First-principles data

According to transition-state theory on rev-vdW-DF2//r2SCAN+rVV10, the reaction HfCl4 → HfCl3* + Cl* at a full inhibitor layer of acetylacetone (enol) (bound by Hacac → C5H7O2* + H*; 2.6 per nm²) on bare C54-TiSi2(001) slab (supercell area 1.57 nm², p_gas = 10 Pa) (remark: not checked against measurements; an unconfirmed saddle; other bonds change too; the inhibitors move aside, over an unknown barrier; the product can fall back, so it assumes a further step that takes 1 s; the slab has a lower form; with estimated vibrations) has a lg(r_net / s⁻¹) per site, competing pathways excluded, T = 150 °C of -17.4, a lg(r_net / s⁻¹) per site, competing pathways excluded, T = 250 °C of -16.7 and a lg(r_net / s⁻¹) per site, competing pathways excluded, T = 350 °C of -16.2.

According to rev-vdW-DF2//r2SCAN+rVV10, the reaction O-H* + Ru(dmpd)2 → O-Ru(dmpd)* + Hdmpd (Ru(dmpd)2 = bis(2,4-dimethylpentadienyl)ruthenium) on OH-terminated amorphous SiO2 (4.1 OH nm⁻²) (surface cell area 1.45 nm²) (remark: not checked against measurements; one patch of a glass that a learned potential made; the slab has a lower form) has a ΔE_rxn (separated reactants → adsorbed products) of -0.59 eV, an E(separated products) − E(separated reactants) of 0.92 eV, an annealed-surface reaction energy, separated reactants to separated products of 0.80 eV and a ΔE_des (gaseous product) of 1.51 eV.

At the RPBE//rev-vdW-DF2 level, the reaction NH3* → NH2* + H* on Ru(0001) precovered with 1.9 chd per nm² (1.59 nm² cell, chd: 1,3-cyclohexadiene) (remark: the clean surface's cell may differ in width) shows a TS energy shift, covered minus clean surface, gas-referenced of 0.25 eV.

At the PBE0-D3(BJ)//ωB97X-D3(BJ) level, the gas-phase ion-pair formation e⁻ + GaF3(SMe2) → GaF3⁻ + Me2S⁺ + e⁻ (remark: not checked against measurements) shows a thermochemical threshold at 0 K of 7.93 eV.

According to r2SCAN+rVV10//rev-vdW-DF2, the elementary step SiI2CH3* + * → SiICH3* + I* on Mo(110) (remark: the same calculation in rev-vdW-DF2 missed its lab check; the saddle is mainly another motion than the bond's breaking; a reactant or product has no intact minimum; further bonds break past the saddle) has an activation energy from the adsorbed reactant of 0.08 eV.

According to DFT-PBEsol, a superlattice of alternating (111) layers of perovskite SrTiO3 and SrSnO3 (alternating slabs of 3 and 1 cation planes, no applied stress, C2/m, pseudocubic basis (a ≤ b ≤ c), constant-strain value for one domain at 0 K) (remark: the same calculation in r2SCAN+rVV10 missed its lab check; its symmetry isn't settled; omits the quantum motion that keeps real SrTiO3 non-polar) has a smallest principal component of the static permittivity tensor of 62.5, an intermediate principal static relative permittivity of 138 and a largest principal zero-frequency dielectric constant of 253.

According to DFT-HSE06, an iron dopant on an indium site (FeIn) in ZnInGaO4 (zinc indium gallium oxide) in R3m, rhombohedral (modeled as ordered, net defect charge +2 e, N↑ − N↓ = 3) (remark: its small supercell probably lowers the symmetry) has an on-site force constant of Fe along the softest direction of 16.5 eV/Å², an on-site force constant of Fe along the intermediate principal axis of 21.2 eV/Å² and a maximum principal value of the onsite force-constant tensor Φii of the iron atom of 21.3 eV/Å².

At the harmonic transition-state theory on rev-vdW-DF2 level, the reaction Sc(acac)* → Sc(CH3C(O)CHC(CH2)O)* + H* on Sc/Si-terminated ScSi(010) (axes c < a < b) (acac: acetylacetonate) (remark: this method missed its lab check on barriers; the program warned about an electronic state; the barrier may be too low, as DFT didn't follow the whole path) shows a log10 of the rate constant of the forward reaction in s⁻¹ at 200 °C of 5.5, a log10 of the rate constant of the forward reaction in s⁻¹ at 300 °C of 6.7, a log10 of the rate constant of the forward reaction in s⁻¹ at 400 °C of 7.6 and a log₁₀(k_−1/s⁻¹), reverse step, per site with θ = 1 for each reacting adsorbate, T = 300 °C of 7.7.

At the rev-vdW-DF2 on r2SCAN+rVV10 geometries level, the reaction Si-H + HF → Si-F + H2 of one molecule with one Si-H bond in hydrogenated amorphous SiC with 42 atomic percent hydrogen (simulated as Si40C44H60) (one representative 1.49 Å bond, attacked Si coordinated by 2 H and 2 C, leaving H by 1 Si) (remark: barely checked against measurements; the glass is a bond-switching model; probably about 0.2 eV too low, to judge by coupled cluster on molecules) shows a saddle-point energy (isolated molecule + pristine glass taken as zero) of 1.25 eV and an Ea (from the molecule's lowest state next to the bond) of 1.60 eV.

At the LAK on r2SCAN geometries level, a Ga atom (neighbours O at 1.84, 1.85, 1.87 and 1.87 Å; nearest metal Ga at 2.89 Å; 4.46 Å from the defect) at an O vacancy (charge +1; the missing O was bonded to 3 Ga; nearest metals Ga at 1.9 Å, Ga at 2.3 Å, Zn at 2.8 Å, Ga at 3.0 Å and Zn at 3.4 Å) in amorphous oxide of Ga and Zn in the atomic ratio 1:1 (remark: not checked against measurements; a learned potential made the glass; the isotropic part lacks core polarization; this form is never the stable one in HSE06) shows an isotropic average Tr(A)/3 of the ⁶⁹Ga hyperfine tensor of 63.4 MHz, a gallium-69 principal hyperfine value of least magnitude of 60.9 MHz, a ⁶⁹Ga hyperfine principal value (intermediate in magnitude) of 60.9 MHz and a principal ⁶⁹Ga hyperfine coupling constant of largest magnitude of 68.4 MHz.

At the RPBE//r2SCAN+rVV10 level, the etch step (*N)3SiF + HF(g) → (*N)2SiF2 + *NH (HF breaking the Si-N back bond) on amorphous Si3N4 functionalized with NH2 (4.3/nm²) and NH (4.3/nm²) (site: Si, initial bonds: F 1.60 Å, N 1.73 Å, N 1.76 Å, N 1.78 Å, bond broken: 1.78 Å, cell area: 1.16 nm²) (remark: not checked against measurements; one patch of a glass that a learned potential made; one site of one small amorphous model; the surface is metastable, as it has a lower form) shows an E_ads of the reactant (negative if bound) of -0.43 eV.

According to transition-state theory on HSE06-D3(BJ)//r2SCAN+rVV10, the reaction [C6H5N]H* + Ru(EtCp)2 → [C6H5N]Ru(EtCp)* + EtCpH (Ru(EtCp)2 = bis(ethylcyclopentadienyl)ruthenium) at a full inhibitor layer of aniline (bound by aniline + OH* → C6H6N* + H2O; 3.9 per nm²) on OH-terminated amorphous Ta2O5 (4.7 OH nm⁻²) (supercell area 1.27 nm², p_gas = 10 Pa) (remark: not checked against measurements; a higher saddle may lie on the way; a spectator ligand has slipped on or left its metal; an unconfirmed saddle; one patch of a glass that a learned potential made; the separated products may be too high; the slab has a lower form; with estimated vibrations) has a lg(r_net / s⁻¹) per site, competing pathways excluded, T = 150 °C of -42.5, a lg(r_net / s⁻¹) per site, competing pathways excluded, T = 250 °C of -34.8 and a lg(r_net / s⁻¹) per site, competing pathways excluded, T = 350 °C of -29.6.

According to B2GP-PLYP-D3(BJ)//ωB97X-D3(BJ), the gas-phase dissociative ionization e⁻ + CuCl(PMe3) → Cu(PMe3) + Cl⁺ + 2 e⁻ (remark: not checked against measurements) has a thermochemical threshold at 0 K of 18.09 eV.

At the DFT-HSE06 level, the lanthanum–hydrogen complex (La_Hf–H_i) in baddeleyite-type HfO2 (charge +1, spin 1/2, about C1 symmetry, nucleus: O with 2 Hf at 2.05 to 2.10 Å, 1 O at 2.09 Å and 1 La at 2.34 Å, with the most spin) shows an atomic p spin population ρp (PAW sphere) of 0.422 electrons.

According to ωB97M-V without VV10//ωB97X-D3(BJ), gaseous BBr3(OMe2) (name: tribromo(dimethyl ether)boron) (remark: not checked against measurements) has an orientationally averaged static electronic polarizability of 16.2 Å3.

At the harmonic transition-state theory on r2SCAN+rVV10//rev-vdW-DF2 level, Si3H8* → SiH3SiH2SiH2* + H* on Si-precovered Ni/Si-terminated NiSi(111) (2.6 Si/nm²) (supercell area of 1.16 nm²) (remark: the same calculation in rev-vdW-DF2 missed its lab check on clean surfaces' barriers) shows a log10 of the rate constant of the forward reaction in s⁻¹ at 200 °C of 7.9, a log10 of the rate constant of the forward reaction in s⁻¹ at 300 °C of 8.5, a log10 of the rate constant of the forward reaction in s⁻¹ at 400 °C of 8.9, a log₁₀(k_−1/s⁻¹), reverse step, per site with θ = 1 for each reacting adsorbate, T = 300 °C of 0.8 and a log10 of the reactive sticking coefficient at 300 °C of -3.9.

At the HSE06 on r2SCAN+rVV10 geometries level, a proton bound to O at the 180° domain wall on (100) in tetragonal PbTiO3 (biaxially clamped to SrTiO3 along a and b, defect charge state +1, located at (0.5, 0, 0.5) of the paraelectric parent cell, periodic wall area 65 Å² per defect, wall moved without bending) (remark: not checked against measurements; may not be converged with the cell's length) shows a barrier to domain-wall motion in the defect-free reference, same wall area of 0.402 eV.

At the LAK ΔSCF on r2SCAN geometries level, an O atom (bonded to 2 Zr at 2.05 to 2.10 Å and 1 Hf at 2.10 Å; 2.9 Å from the defect's centre; 3.6 Å into the orthorhombic Hf0.5Zr0.5O2 from the electrode's outer plane that the polarization points away from) at an O vacancy (1.3 Å outside the electrode's outer plane that the polarization points away from) in a stack of TiN(111)/o-Hf0.5Zr0.5O2/TiN(111) capacitor with 5.6 excess O atoms/nm² (remark: atoms' shifts narrowly missed their lab check; one small model of the interface; the oxide has a head-to-head domain wall) shows a ΔEB(O 1s) relative to the same atom in the defect-free system of -0.14 eV.

According to r2SCAN with HSE06 band edges, a tin dopant on an indium site (SnIn) in ordered In0.125Al0.875N in Cm, monoclinic (ordered alloy, Δμ_Sn = 0 eV and Δμ_In = 0 eV relative to the elemental phases) (remark: not checked against measurements) has a formation energy (charge +1, Fermi level at VBM) of -2.21 eV, a formation energy (charge -1, Fermi level at VBM) of 6.73 eV and a defect formation energy at mid-gap of 0.06 eV.

According to DFT-PBEsol, MgNiGe (magnesium nickel germanide) in Pnma, orthorhombic (r2SCAN-relaxed structure, b < a < c) has a ρ₀λ product along a (constant mean free path approximation) of 20.5 ×10⁻¹⁶ Ω m², a ρλ along the b axis at constant λ of 10.0 ×10⁻¹⁶ Ω m², a product of bulk resistivity and electron mean free path for current along c, with constant mean free path of 15.3 ×10⁻¹⁶ Ω m² and a ρ×λ figure of merit (constant mean free path, from the isotropic average of the conductivity tensor) of 14.0 ×10⁻¹⁶ Ω m².

According to ωB97M-V//ωB97X-D3(BJ), the gas-phase insertion Pt(CH3)2(cod) + SiF2 → Pt(SiF2CH3)(CH3)(cod) (cod: 1,5-cyclooctadiene) (remark: this method missed its lab check on transition metals' reaction enthalpies) has a heat of reaction ΔH at 298 K of -248.9 kJ/mol, a Gibbs free energy of reaction at 100 °C and 1 bar of -186.5 kJ/mol, a Gibbs free energy of reaction at 200 °C and 1 bar of -169.1 kJ/mol, a Gibbs free energy of reaction at 300 °C and 1 bar of -151.8 kJ/mol and a Gibbs free energy of reaction at 400 °C and 1 bar of -134.6 kJ/mol.

At the ωB97M-V/SMD//B3LYP-D4 with 12 explicit outer waters level, the dissociation of [GeCl4(OH)(H2O)]⁻ into [GeCl4(OH)2]²⁻ and H⁺ in water (remark: this method missed its lab check; the method's mean absolute error on like measurements is 1.6 log units; a species often fell apart among outer waters) shows an acidity constant pK_a at 25 °C of 3.8 and a standard Gibbs free energy of reaction at 25 °C of 21.9 kJ/mol.

At the r2SCAN with HSE06 band edges level, interstitial H in zinc-blende BP in F-43m (in the growth that favours it most, with chemical potentials relative to the elements of -0.71 eV for H) (remark: not checked against measurements) shows a formation energy (charge +1, Fermi level at VBM) of 2.39 eV and a formation energy (charge -1, Fermi level at VBM) of 4.77 eV.

At the ωB97M-V//ωB97X-D3(BJ) level, the gas-phase dissociation SeO2Cl⁻ → SeO2 + Cl⁻ (remark: not checked against measurements) shows a ΔE_diss(0 K) of 1.55 eV.